Calculated properties

* CsK3Br4 in Cmmm: r2SCAN+rVV10 splitting of the top two valence bands 0.00 eV
* hexagonal ZrIrSn in P-62m, hexagonal, Mössbauer hyperfine parameters of 119Sn: r2SCAN isomer shift (IS) at the Sn site relative to CaSnO3 or SnO2 1.41 mm/s, quadrupole splitting ΔEQ of Sn 0.28 mm/s, zz component of the Sn electric-field-gradient tensor in its principal axis system -3.38 ×10²¹ V/m², asymmetry parameter of the electric field gradient at Sn 0.07
* MnSO4 in Cmcm: r2SCAN+U bulk elastic modulus 68 GPa
* EuFe4Sb12 in Im-3: r2SCAN shortest Fe–Sb bond length 2.57 angstrom, shortest Eu–Sb bond length 3.43 angstrom